Simulation summary

Task: estimate the r2SCAN meta-GGA result for Ti2IrPt [#123].
Answer: nearest neighbours (Ti–Ir) 2.74 Å and nearest neighbours (Ti–Pt) 2.74 Å

Q: What does r2SCAN meta-GGA give for LaPdPtSb2 [P4/nmm]?
A: The nearest neighbours (Pt–Sb) is 2.62 Å, the nearest neighbours (Pd–Sb) is 2.70 Å and the nearest neighbours (La–Pd) is 3.44 Å.

Q: What does r2SCAN meta-GGA give for Hf4PdZn [Cmmm]?
A: The nearest neighbours (Hf–Pd) is 2.90 Å and the nearest neighbours (Hf–Zn) is 2.90 Å.

Q: What does r2SCAN meta-GGA give for TiPt8Zn2 [C2/m]?
A: The nearest neighbours (Pt–Zn) is 2.64 Å and the nearest neighbours (Ti–Pt) is 2.70 Å.

Q: What does r2SCAN meta-GGA give for Zr2CoIrSb2 [Pm]?
A: The nearest neighbours (Co–Sb) is 2.61 Å, the nearest neighbours (Zr–Co) is 2.61 Å and the nearest neighbours (Ir–Sb) is 2.70 Å.

Task: estimate the r²SCAN+rVV10 result for C7H7NO3 [P-1].
Answer: nearest neighbours (H–N) 1.03 Å, nearest neighbours (C–H) 1.08 Å, nearest neighbours (C–O) 1.22 Å, nearest neighbours (C–N) 1.35 Å and nearest neighbours (C–C) 1.39 Å

Task: estimate the r²SCAN+rVV10 result for CsBS2 [#167].
Answer: nearest neighbours (B–S) 1.77 Å and nearest neighbours (Cs–S) 3.47 Å

Task: estimate the r²SCAN+U result for MgMn2O4 [#74].
Answer: nearest neighbours (Mn–O) 1.88 Å and nearest neighbours (Mg–O) 2.04 Å

Task: estimate the r2SCAN meta-GGA result for CsNa2(CO3)2 [#12].
Answer: nearest neighbours (C–O) 1.28 Å, nearest neighbours (Na–O) 2.28 Å and nearest neighbours (Cs–O) 3.23 Å

Q: What does r2SCAN meta-GGA give for LaPd6Si6 [#72]?
A: The nearest neighbours (Pd–Si) is 2.40 Å and the nearest neighbours (La–Pd) is 3.29 Å.

Q: What does r2SCAN meta-GGA give for Sc5Mg2Rh2In [#127]?
A: The nearest neighbours (Sc–Rh) is 2.59 Å, the nearest neighbours (Sc–In) is 3.05 Å and the nearest neighbours (Mg–Rh) is 3.18 Å.

Q: What does r2SCAN meta-GGA give for LiTaAs2O6 [#5]?
A: The nearest neighbours (As–O) is 1.78 Å, the nearest neighbours (Ta–O) is 1.91 Å and the nearest neighbours (Li–O) is 2.01 Å.

Q: What does r²SCAN+U+rVV10 give for RbCrI3 [#15]?
A: The nearest neighbours (Cr–I) is 2.76 Å and the nearest neighbours (Rb–I) is 3.63 Å.

Q: What does r2SCAN meta-GGA give for KPuO2(AsO4) [#2]?
A: The nearest neighbours (As–O) is 1.68 Å, the nearest neighbours (Pu–O) is 1.75 Å and the nearest neighbours (K–O) is 2.66 Å.

Q: What does r²SCAN+U give for Ba3Cu3Sc3InO12 [I222]?
A: The nearest neighbours (Cu–O) is 1.94 Å, the nearest neighbours (Sc–O) is 2.01 Å, the nearest neighbours (In–O) is 2.10 Å and the nearest neighbours (Ba–O) is 2.67 Å.

Q: What does r²SCAN+U+rVV10 give for SnVF2 [#12]?
A: The nearest neighbours (V–F) is 2.08 Å and the nearest neighbours (Sn–Sn) is 3.17 Å.